ZrSnS2 in P63/mmc
functional: r2SCAN
Bader partial charge averaged over Zr sites: 1.89 e
Bader partial charge averaged over Sn sites: 0.45 e
Bader partial charge averaged over S sites: -1.17 e

Na3LiPu2S6 in C2/m
functional: HSE06
calculated band-gap energy: 1.57 eV